aqueous reaction of HF₂⁻ and NH₄⁺ with Si(NHSiH₃)(NH₂)₂-NH₂ (a model cluster for Si3N4) that breaks the Si–N bond, 3 further explicit waters, etchant at 1 mol/L, its parts already together, an alternative to the lowest path found, associative path by LC-ωPBE-D3(BJ)/SMD//B3LYP-D4 (remark: this method missed its lab check; ωB97M-V's Si-N barriers are far below those from measured etch rates) → Gibbs energy barrier at 25 °C (largest rise from the reactants or any minimum reached first) 31.3 kJ/mol
ZrSiO4 [I41/amd], F on O's site next to F on O's site, charge +1, spin 1/2, about C2 symmetry, nucleus: O with 1 Si at 1.63 Å and 2 Zr at 2.14 to 2.25 Å, 4.28 Å from the atom with the most spin, mean of 2 alike by DFT-HSE06 (remark: this charge is never the stable one) → principal ¹⁷O hyperfine value (smallest in size) -0.88 MHz, principal ¹⁷O hyperfine value (middle in size) -0.92 MHz, principal ¹⁷O hyperfine value (largest in size) -1.34 MHz, core-polarization part of the isotropic ¹⁷O hyperfine coupling -0.01 MHz
the reaction RhH(CO)4* → Rh(CO)4* + H* on Rh(111) by rev-vdW-DF2 (remark: this method missed its lab check; it probably has a faster way to split) → energy of the transition state relative to the gas-phase reactant -3.70 eV
amorphous In-Zn oxide (In:Zn = 5:1), O atom (bonded to 4 In; 3.48 Å from the defect) at interstitial H (charge +1; as a hydroxyl; nearest metals In at 2.6 Å, In at 2.7 Å, In at 2.7 Å, In at 2.8 Å and In at 2.8 Å) by DFT-r2SCAN (remark: such values missed their lab check; a learned potential made the glass; the sign means little, as η is near 1) → quadrupole coupling C_Q of ¹⁷O -1.86 MHz, field-gradient asymmetry η 0.94
the reaction HBr* → Br* + H* on Si-terminated NbSi2(10-12) precovered with 6.5 Br per nm², 1.53 nm² cell by rev-vdW-DF2 (remark: this method missed its lab check on clean surfaces' barriers; the surface itself rearranges) → activation barrier from the adsorbed reactant 0.66 eV, reverse activation barrier from the separately adsorbed products 1.33 eV, energy of the transition state relative to the gas-phase reactant 0.39 eV
bilayer of H-MoSeTe (Se-Mo-Te from the bottom) on H-MoSeTe (Te-Mo-Se from the bottom) in AbA BaB stacking, sites lettered from the bottom, anions in capitals by rev-vdW-DF2 (remark: not checked against measurements; sensitive to the choice of valence shells) → interlayer spacing between the facing atomic planes 3.123 Å
the reaction Ru(CH3)Cl3* → RuCl3* + CH3* on Al/Ru-terminated RuAl(110) by rev-vdW-DF2 (remark: this method missed its lab check) → activation barrier from the adsorbed reactant 0.69 eV
indium gallium oxide (amorphous, 3 In per 1 Ga), O atom (neighbours In at 2.14 Å (which has 4 O), In at 2.21 Å (6 O), In at 2.27 Å (5 O), In at 2.27 Å (6 O); 2.16 Å from the defect) at an O vacancy (charge +2; the missing O was bonded to 3 In and 1 Ga; nearest metals In at 2.1 Å, In at 2.2 Å, In at 2.6 Å, Ga at 2.6 Å and In at 3.6 Å), 1 eV broadening, energy scale calibrated to ZnO's measured peak by r2SCAN with a full core hole (remark: not checked against measurements; a learned potential made the glass) → peak cross-section of the O K-edge absorption (1st of 2 peaks) 1.25 Mb, peak cross-section of the O K-edge absorption (2nd of 2 peaks) 0.91 Mb
ferroelectric o-phase (Pca21) Hf₀.₅Zr₀.₅O₂ (001) layer between two grounded Ta-terminated TaN (111) contacts, 8 cation planes thick, ordered alloy, rock-salt TaN strained to fit the film, abrupt single-domain model, polarization counted from cubic fluorite, with 1/2 F added for each outermost cation at its top interface, polarized away from the top interface, at the interface that the polarization points away from by r2SCAN+rVV10 (remark: not checked against measurements; an electrode reconstructed; the film reconstructed here) → distance from the film's outermost cations to the electrode's first plane 2.97 Å, buckling of the electrode's first plane 0.21 Å, Bader charge of the nearer half of the electrode 6.06 e/nm², mean Bader charge of the film's outermost F -0.81 e, mean Bader charge of the film's outermost O -1.34 e, greatest height of the film's F beyond its outermost cations 1.44 Å
CuAu-type In₀.₅Ga₀.₅As, hydrogen–zinc complex (Hᵢ–Zn_{Ga}), In and Ga in alternate (001) planes (the real alloy is mostly random), charge 0, atom: Zn with 3 As at 2.39 to 2.42 Å, part of the defect by PBEsol ΔSCF on r2SCAN geometries (remark: such values missed their lab check, which had only other elements; one k-point can split like atoms by about 0.3 eV) → core-level Zn 2p binding-energy shift (relative to Zn on Ga's site at charge -1) 0.63 eV
indium zinc oxide (amorphous, 1 In per 1 Zn), Zn atom (neighbours O at 1.82, 1.90 and 1.93 Å; nearest metal In at 3.02 Å; 2.03 Å from the defect) at an O vacancy (charge +2; the missing O was bonded to 1 In and 2 Zn; nearest metals Zn at 2.0 Å, In at 2.1 Å, Zn at 2.4 Å, Zn at 3.4 Å and Zn at 3.4 Å) by HSE06 ΔSCF on r2SCAN geometries (remark: not checked against measurements; a learned potential made the glass; includes a lasting rearrangement of the glass; without the cell's charged background, about 0.2 eV higher per unit of positive charge) → core-level Zn 2p binding-energy shift (relative to its element's mean in the defect-free film) 0.97 eV
forward reaction of the aqueous equilibrium Si(OH)₃(OC(O)(CH₃)) + H₂O ⇌ CH₃COOH + Si(OH)₄, undissociated molecules at 1 mol/L in pure water, no explicit solvent by r2SCAN-D4/SMD//B3LYP-D4 (remark: checked against only a few measurements) → Gibbs energy of reaction at 25 °C -24.7 kJ/mol
adsorbate-free RuO₂(110), ordered monolayer of the carboxylic acid C9H18O2 (R-COOH → RCOO* + H*, R = octyl, H* on a surface anion), 5.1 molecules per nm², 2 per cell by rev-vdW-DF2 (remark: not checked against measurements; r2SCAN+rVV10's magnetism here may be an artefact; not every molecule is bonded to the surface; protons moved, so the layer isn't quite the equation's product; without spin, though the layer may be magnetic) → reaction energy per molecule (from the uncoated surface and the gas, negative if favourable) -2.40 eV, reaction energy per area (from the uncoated surface and the gas, negative if favourable) -12.3 eV/nm²
zinc-blende ZnS [F-43m], cobalt interstitial by r2SCAN with HSE06 band edges (remark: a lower state may be missing; such peaks were too low in GaN) → emission peak if radiative (electron capture at charge +2) 2.06 eV
the aqueous cleavage of the Si-N bond of Si(OH)F2-NHSiH3 (a cluster model of silicon nitride) by two HF, 3 further explicit waters, etchant at 1 mol/L, its parts already together, associative path by ωB97M-V/SMD//B3LYP-D4 (remark: this method missed its lab check; ωB97M-V's Si-N barriers are far below those from measured etch rates) → Gibbs energy barrier at 25 °C (largest rise from the reactants or any minimum reached first) 39.0 kJ/mol, log10 of the Eyring rate per bond in s⁻¹ (25 °C, 1 mol/L of preassociated etchant) 6.0
the Ir adatom on fcc Ir(210), ideal cut by RPBE (remark: the same calculation in r2SCAN missed its lab check; this ideal face wouldn't be stable in equilibrium) → migration barrier (along [001]) 1.31 eV, migration barrier (across [001]) 1.61 eV